With RPBE on r2SCAN geometries, we obtain for a bismuth-on-molybdenum substitution (Bi_Mo) in molybdenum phosphide [P-6m2, #187] (remark: not checked against measurements) a solution energy (against bulk Bi and bulk Mo) of 5.76 eV.
Calculations on gaseous MoCl(OH) (name: chloro(hydroxo)molybdenum) with G0W0@ωB97X-D3(BJ)//ωB97X-D3(BJ) (remark: not checked against measurements) yield a binding energy of occupied level 7 (counted from the highest, with levels of like energy grouped) of 12.0 eV, a binding energy of occupied level 8 (counted from the highest, with levels of like energy grouped) of 12.2 eV, a binding energy of occupied level 9 (counted from the highest, with levels of like energy grouped) of 12.6 eV, a binding energy of occupied level 10 (counted from the highest, with levels of like energy grouped) of 12.8 eV, a binding energy of occupied level 11 (counted from the highest, with levels of like energy grouped) of 12.9 eV and a binding energy of occupied level 12 (counted from the highest, with levels of like energy grouped) of 13.4 eV.
With r2SCAN with HSE06 band edges, we obtain for Pd on Zn's site in zinc-blende ZnS [F-43m] (in the growth that favours it most, with chemical potentials relative to the elements of -0.14 eV for Pd and -1.17 eV for Zn) (remark: the defect may not keep this charge in a larger cell; not checked against measurements) a formation energy with Fermi level at valence band top (charge +2) of 1.44 eV.
Calculations on a phosphorus interstitial defect (P_i) in magnesium oxide [Fm-3m, #225] (N_defect = 1e20 cm^-3, charge state -1, free-carrier scattering omitted) with HSE06 (partly with r2SCAN force constants) + T-matrix and Boltzmann transport (remark: the same calculation in r2SCAN missed its lab check on dopants that give free carriers; the defect's scattering is probably a little low) yield a mean phonon-defect scattering rate from the force-constant change alone (2 THz) of 15 ns⁻¹, a mean phonon-defect scattering rate from the force-constant change alone (3 THz) of 120 ns⁻¹, a mean phonon-defect scattering rate from the force-constant change alone (4 THz) of 440 ns⁻¹, a mean phonon-defect scattering rate from the force-constant change alone (6 THz) of 450 ns⁻¹, a mean phonon-defect scattering rate from the force-constant change alone (8 THz) of 240 ns⁻¹ and a mean phonon-defect scattering rate from the force-constant change alone (12 THz) of 330 ns⁻¹.
Calculations on a nitrogen interstitial defect (N_i) in c-indium oxide (μ_tot(q = +2) = 1 μB, μ_tot(q = +1) = 2 μB) with DFT (r2SCAN) yield a mass-weighted displacement ΔQ between the charge states (+2/+1) of 7.87 amu^½ Å and a largest displacement of an atom between the charge states (+2/+1) of 1.14 Å.
With harmonic transition-state theory on optB88-vdW//rev-vdW-DF2, we obtain for the decomposition of AlH(CH3)2* to Al(CH3)2* + H* over Al/Co-terminated CoAl(110) in the presence of coadsorbed CH3 (6.6 nm⁻²) (0.91 nm² surface supercell) (remark: the same calculation in rev-vdW-DF2 missed its lab check on clean surfaces' barriers; the layer rearranges into a higher form than its reference, and a lower one may exist) a log10 of the forward rate constant in s⁻¹ (200 °C) of 11.2, a log10 of the forward rate constant in s⁻¹ (300 °C) of 11.4 and a log10 of the forward rate constant in s⁻¹ (400 °C) of 11.6.
Calculations on the arsenic–gallium complex (As_Ga–Ga_As) in zinc blende gallium arsenide [F-43m, #216] (charge -1, spin 1/2, about C3v symmetry, nucleus: Ga with 1 Ga at 2.39 Å and 3 As at 2.47 to 2.50 Å, 4.63 Å from the atom with the most spin, mean of 3 alike) with DD-PBE0 on HSE06 geometries (remark: this charge is never the stable one; rough, as it's sensitive to the k-mesh; the isotropic part lacks core polarization) yield an isotropic ⁶⁹Ga hyperfine coupling a of -7.91 MHz and an axial ⁶⁹Ga hyperfine coupling b (A∥ = a + 2b) of 0.50 MHz.
With DFT (PBEsol), we obtain for a 5-atom In cluster on Si(111), with one CH3 on each top Si atom (unreacted with the surface) (remark: the same calculation in r2SCAN+rVV10 missed its lab check; the flat form isn't level) an energy of the heaped or upright form less the flat-lying form of -0.09 eV.
Calculations on the lithium–vacancy complex (Li_Al–v_N) in wurtzite aluminum nitride [P6_3mc, #186] (charge 0, spin 1/2, about Cs symmetry, nucleus: Al with 4 N at 1.88 to 1.91 Å, 3.0 Å from the atom with the most spin, mean of 2 alike) with hybrid DFT (HSE06) yield a quadrupole coupling eQVzz/h of ²⁷Al of -2.51 MHz, a field-gradient asymmetry η of 0.78, a net spin on the atom (in its Voronoi cell) of 0.003 electrons, a net s spin on the atom (in its PAW sphere) of 0.001 electrons and a net p spin on the atom (in its PAW sphere) of 0.001 electrons.
With optB88-vdW//rev-vdW-DF2, we obtain for SiH3CH3(ads) → CH3(ads) + SiH3(ads) on Si-terminated MoSi2(112) (tetragonal phase) precovered with 8.1×10¹⁴ Cl atoms/cm² (1.24 nm² surface supercell) (remark: the same calculation in rev-vdW-DF2 missed its lab check on clean surfaces' barriers; the surface itself rearranges; the layer has a lower arrangement that the search missed; the layer rearranges into a higher form than its reference, and a lower one may exist; may include a further rebuilding of the surface) an activation barrier from the adsorbed reactant of 2.72 eV.
Calculations on a shorted capacitor of polar (Pca21) Hf0.5Zr0.5O2 (001) between Ti-ended TiN(111) electrodes (8 cation planes thick, ordered alloy, rock-salt TiN strained to fit the film, abrupt single-domain model, polarization counted from cubic fluorite, with Nb in place of all the outermost cations and 1/2 O added for each outermost cation at its top interface, polarized away from the top interface) with RPBE on r2SCAN+rVV10 geometries (remark: not checked against measurements; the film became distorted at an interface; the reference film became distorted at an interface) yield a shift of the top interface's electron barrier from the stoichiometric interface's of 0.66 eV.
With LAK on r2SCAN geometries, we obtain for Si-doped InAlP2 (P-4m2, 1.4×10²¹ cm⁻³, 12.5% of Al sites substituted) (atomically ordered alloy, neutral dopants on a regular lattice, r2SCAN cell of the dopant-free crystal, SOC off) (remark: the same calculation in HSE06 missed its lab check; the Fermi level is uncertain; the sampled k-points may miss some valleys) a Fermi level above the valence band edge of 2.552 eV.
Calculations on interstitial Na at the core of the pure screw threading dislocation with b = [0001] in gallium nitride [P6_3mc, #186] (b = [0001], line direction [0001], lowest-energy core found, one defect every 10.4 Å along the line) with DFT (r2SCAN) (remark: this method missed its lab check in Si) yield a binding energy to the dislocation (positive if they attract, Fermi level 1.02 eV above the valence band) of 1.66 eV and a binding energy to the dislocation (positive if they attract, Fermi level 2.25 eV above the valence band) of 2.90 eV.
With rev-vdW-DF2, we obtain for decomposition of adsorbed HCOOH to adsorbed HCO and adsorbed OH on Ru(0001) with 9.8 preadsorbed O atoms per nm² (1.02 nm² surface supercell) (remark: the barrier may be too high, as the path starts above the reactants' lowest state; the layer rearranges into a higher form than its reference, and a lower one may exist) a C-O distance in the transition state (breaking bond) of 2.09 Å, a magnitude of the transition state's imaginary frequency (rigid slab) of 195 cm-1, a net Bader charge on the adsorbate in the transition state of -0.56 e and a zero-point correction to the forward barrier of -0.07 eV.
With harmonic transition-state theory on rev-vdW-DF2, we obtain for the reaction SiH3CH3* → CH3* + SiH3* on Si-terminated MnP-type RhSi(011) (axes b < a < c) precovered with 8.8 Cl per nm² (1.58 nm² cell) (remark: this method missed its lab check on clean surfaces' barriers; the saddle has no imaginary mode on a rigid slab) a log10 of the backward rate constant in s⁻¹ (300 °C, per site at unit coverages) of 1.9 and a log10 of the reaction probability per collision from the gas (300 °C, if the layer doesn't block it) of -9.6.
Calculations on an ordered monolayer of the carboxylic acid C7HF5O2 (R-COOH → RCOO* + ½ H2, R = pentafluorophenyl) on bare Ni(111) (3.85 molecules per nm², 2 per cell) with BEEF-vdW on rev-vdW-DF2 geometries (remark: not checked against measurements; uncertain by about 0.2 μB) yield a change in the ferromagnetic slab's spin moment on coating of 0.2 μB per molecule.
With r2SCAN ΔSCF on r2SCAN+rVV10 geometries, we obtain for a surface Zn atom (bonded to 4 O; 1.3 Å below the adsorbate-free surface's top heavy atom; one of 2 alike) beside intact adsorbed N2H4 on hydroxylated wurtzite ZnO(0001), with 5.6 bridging OH per nm² (coverage 0.92 per nm²) (remark: the slab has an unscreened polarization field; a bond of the surface opens) a final-state (screening) part of the Zn 2p3/2 shift (relative to the substrate's own line) of 0.26 eV.
With r2SCAN ΔSCF on HSE06 geometries, we obtain for a Ga atom (bonded to 3 N at 1.98 to 2.03 Å and 1 Ga at 2.62 Å; 1.8 Å from the defect's centre; 3.8 Å into the GaN from the interface) at an N vacancy (charge -1; 4.4 Å into the GaN from the interface) in a stack of SiO2/GaN(1-100) stack (remark: atoms' shifts narrowly missed their lab check; one small model of the interface) a core-level Ga 2p binding-energy shift (relative to the mean line inside the GaN without the defect) of -0.96 eV.
Calculations on the reactant complex of the gas-phase protolysis Si(CH3)3(N(CH3)2) + CH3CH2OH → Si(CH3)3(OCH2CH3) + HN(CH3)2 (singlet state) with PBE0-D3(BJ)//ωB97X-D3(BJ) (remark: not checked against measurements) yield an enthalpy at 298 K relative to the separated reactants of -30.8 kJ/mol.
Calculations on C-doped tetragonal (P42/nmc) ZrO2 with C on 3.12% of anion sites and charge-compensating O vacancies on 3.12% of O sites (no applied stress or strain, modeled with a Zr32C2O60 cell) with DFT (r2SCAN) (remark: not checked against measurements) yield a shortest edge of the pseudocubic cell of 5.107 Å, a middle edge of the pseudocubic cell of 5.113 Å and a longest edge of the pseudocubic cell of 5.179 Å.
With rev-vdW-DF2, we obtain for an ordered monolayer of the silanetriol C12H28O3Si (O-H* + R-Si(OH)3 → O-Si(OH)2R* + H2O, R = dodecyl) on hydroxylated rutile SnO2(110), with 4.7 terminal OH and 4.7 bridging OH per nm² (remark: not checked against measurements; sensitive to the slab's thickness; the silanes aren't cross-linked; a small difference, which magnifies errors; at one density or more, includes a rearrangement of the surface) a reaction energy per added molecule (on going from 3.11 to 4.66 per nm², negative if favourable) of -0.6 eV.
Calculations on an oxygen vacancy near the a-SiO2/β-Ga2O3(-201) interface (at a depth of 3.0 Å in amorphous SiO2 from interface 1, 2-fold coordinated by Si) with hybrid DFT (HSE06) (remark: one site in one model; a metastable level; this method missed its lab check; includes rebonding) yield a vertical level above valence band of β-Ga2O3 (charge +1 to 0) of 3.71 eV, a relaxation energy after the vertical transition (charge +1 to 0) of 2.19 eV and a mass-weighted displacement ΔQ between the charge states (+1/0) of 2.9 amu^½ Å.
Calculations on Mn occupying Si sites at the (101) twin plane in C54 TiSi2 (1.24 solute atoms nm⁻², cell setting with a shortest and c longest) with PBEsol + Landauer transport (remark: the same calculation in r2SCAN missed its lab check on pure metals' clean boundaries; what a magnetic solute adds depends strongly on the functional; may not be converged) yield a specific resistance of one spin channel alone (spin up) of 2.14 fΩ m² and a specific resistance of one spin channel alone (spin down) of 2.57 fΩ m².
With hybrid DFT (HSE06), we obtain for a lithium-on-bismuth substitution (Li_Bi) in paraguanajuatite (bismuth selenide) (remark: spin-orbit coupling matters here, and is left out; a charge may not be stable; this method missed its lab check) a transition level above valence band (+2/-2) of 0.08 eV and a transition level below conduction band (+2/-2) of 0.76 eV.